Calculated properties

Compound & Space group & Case & Method & Lowest Γ-point phonon frequency excluding acoustic modes (imaginary reported as negative) [cm^-1] \\
\hline
Ti2TaW5 & C2/m & +1.5% biaxial strain in the (001) plane & r2SCAN meta-GGA & 125.5 \\
Sr2HfS4 & Pbam, orthorhombic & uniaxial strain ε = -1% along [010] & DFT (PBEsol) & 19.81 \\